Formula & System & Theory & Adatom-side work function [eV] \\
\hline
one Cd atom on free-standing graphene with a four-atom hole (one C and its three neighbours) & where it lands, in a periodic sheet of 68 atoms & r2SCAN+rVV10 & 4.95 \\